Computed values

Q: What does PBEsol against the same mixture give for Rb2SrHfO4 [P2/c, monoclinic] (compare: mixture)?
A: The PBEsol energy relative to the mixture of competing phases is 13 meV/atom.

Q: What does PBEsol against the same mixture give for La2BiAs [R-3m] (compare: mixture)?
A: The PBEsol energy relative to the mixture of competing phases is 19 meV/atom.

Task: estimate the PBEsol against the same mixture result for KBe4SbO7 [P63mc, hexagonal] (compare: mixture).
Answer: PBEsol energy relative to the mixture of competing phases -17 meV/atom

Task: estimate the PBEsol against the same mixture result for TaPO2N2 [I41md, tetragonal] (compare: mixture).
Answer: PBEsol energy relative to the mixture of competing phases 26 meV/atom

Q: What does PBEsol against the same mixture give for Ta3C2N [P63/mmc, hexagonal] (compare: mixture)?
A: The PBEsol energy relative to the mixture of competing phases is 10 meV/atom.

Task: estimate the PBEsol against the same mixture result for NiBO3 [R-3, rhombohedral] (compare: mixture).
Answer: PBEsol energy relative to the mixture of competing phases 95 meV/atom

Task: estimate the PBEsol against the same mixture result for U2ONS2 [P-4m2, tetragonal] (compare: mixture).
Answer: PBEsol energy relative to the mixture of competing phases 10 meV/atom

Q: What does PBEsol against the same mixture give for Ni6Be3Si2 [R-3m] (compare: mixture)?
A: The PBEsol energy relative to the mixture of competing phases is 27 meV/atom.

Task: estimate the PBEsol against the same mixture result for TiTa8Te [P4/nmm, tetragonal] (compare: mixture).
Answer: PBEsol energy relative to the mixture of competing phases 14 meV/atom

Task: estimate the PBEsol against the same mixture result for Lu7Cr5O18 [P21/c, monoclinic] (compare: mixture).
Answer: PBEsol energy relative to the mixture of competing phases 39 meV/atom

Task: estimate the PBEsol against the same mixture result for NiAs-type PtSb [P63/mmc] (compare: mixture).
Answer: PBEsol energy relative to the mixture of competing phases -29 meV/atom

Q: What does PBEsol against the same mixture give for K4NbSb3O12 [R-3m, rhombohedral] (compare: mixture)?
A: The PBEsol energy relative to the mixture of competing phases is 24 meV/atom.

Q: What does PBEsol against the same mixture give for LiMgSbO4 [C2/m, monoclinic] (compare: mixture)?
A: The PBEsol energy relative to the mixture of competing phases is 37 meV/atom.

Q: What does PBEsol against the same mixture give for GdMgPd2 [Fm-3m] (compare: mixture)?
A: The PBEsol energy relative to the mixture of competing phases is 42 meV/atom.

Q: What does PBEsol against the same mixture give for Sr3Sc2Si3O12 [Ia-3d, cubic] (compare: mixture)?
A: The PBEsol energy relative to the mixture of competing phases is 0.0 meV/atom.

Task: estimate the PBEsol against the same mixture result for CaS·2H2O [P4mm, tetragonal] (compare: mixture).
Answer: PBEsol energy relative to the mixture of competing phases 69 meV/atom

Q: What does PBEsol against the same mixture give for Ba2LaAl2NbO9 [P-3m1, trigonal] (compare: mixture)?
A: The PBEsol energy relative to the mixture of competing phases is 23 meV/atom.

Task: estimate the PBEsol against the same mixture result for Nb2AlC MAX phase [P63/mmc, hexagonal] (compare: mixture).
Answer: PBEsol energy relative to the mixture of competing phases -22 meV/atom

Task: estimate the PBEsol against the same mixture result for NaCaC9 [P-3m1, trigonal] (compare: mixture).
Answer: PBEsol energy relative to the mixture of competing phases -13 meV/atom

Q: What does PBEsol against the same mixture give for Li2BaCl4 [I-42m, tetragonal] (compare: mixture)?
A: The PBEsol energy relative to the mixture of competing phases is 145 meV/atom.

Task: estimate the PBEsol against the same mixture result for SnP [P63/mmc] (compare: mixture).
Answer: PBEsol energy relative to the mixture of competing phases 142 meV/atom

Task: estimate the PBEsol against the same mixture result for Sc3Pt3AlSi2 [P-62m] (compare: mixture).
Answer: PBEsol energy relative to the mixture of competing phases 10 meV/atom

Task: estimate the PBEsol against the same mixture result for Hf2W2SiH5 [P4/nmm, tetragonal] (compare: mixture).
Answer: PBEsol energy relative to the mixture of competing phases 21 meV/atom

Q: What does PBEsol against the same mixture give for Y3Pd4Si4 [Immm, orthorhombic] (compare: mixture)?
A: The PBEsol energy relative to the mixture of competing phases is 22 meV/atom.